Cs2PdH2 (I4/mmm), neutral H vacancy defect (VH), 25-atom cell | DFT-PBEsol | total spin moment per cell 1 μ_B | highest spin magnetic moment among all atomic sites 0.048 μ_B
MgZnSiO4 (Pmc21), Cu substituting for Mg, 1 in 4 | DFT-r2SCAN | total spin moment per cell 1 μ_B | highest spin magnetic moment among all atomic sites 0.663 μ_B
ZrVS4 (Pc), P incorporated on the S sublattice (P_S) (site 3 of 4), 1 in 16 | DFT-HSE06 | total spin moment per cell 3.022 μ_B | highest spin magnetic moment among all atomic sites 1.328 μ_B
Rb2FeSe2O6 (R-3m), Ag incorporated on the Fe sublattice (AgFe), 1 in 4 | DFT-PBEsol | total spin moment per cell 13 μ_B | highest spin magnetic moment among all atomic sites 3.659 μ_B
GeS2 (I-42d), Al substituting for Ge, 25% Al | DFT-PBEsol | total spin moment per cell 0.952 μ_B | highest spin magnetic moment among all atomic sites 0.089 μ_B
rhombohedral graphite (C) (R-3m), substitutional Cl (ClC), 1 in 50 | r2SCAN+rVV10 (remark: doubtful: the moment doesn't fit the electron count, so bands are partly filled on this k-mesh) | total spin moment per cell 0.556 μ_B | highest spin magnetic moment among all atomic sites 0.045 μ_B
orthorhombic Ba2SiO4, Bi incorporated on the Si sublattice (BiSi), 1 in 4 | DFT-r2SCAN | total spin moment per cell 1 μ_B | highest spin magnetic moment among all atomic sites 0.332 μ_B
corundum-type In2O3, As incorporated on the O sublattice (AsO), 1 in 24 | DFT-r2SCAN | total spin moment per cell 1 μ_B | highest spin magnetic moment among all atomic sites 0.382 μ_B
double perovskite Sr2AlTaO6 (Fm-3m), Pt incorporated on the Al sublattice (PtAl), 1 in 4 | DFT-r2SCAN (remark: doubtful) | total spin moment per cell 0.481 μ_B | highest spin magnetic moment among all atomic sites 0.314 μ_B
MnGa2S2Se2 (P1), neutral antisite Se on the S sublattice (SeS) (site 1 of 2), 35-atom cell | DFT-PBEsol | total spin moment per cell 25 μ_B | highest spin magnetic moment among all atomic sites 4.100 μ_B
MgVO3 (Cmcm), Sb incorporated on the Mg sublattice (Sb_Mg), 1 in 6 | r2SCAN+rVV10 | total spin moment per cell 7 μ_B | highest spin magnetic moment among all atomic sites 1.500 μ_B
NaGeCl3 (R3c), neutral Cl vacancy defect (VCl), 30-atom cell | mBEEF | total spin moment per cell 1 μ_B | highest spin magnetic moment among all atomic sites 0.369 μ_B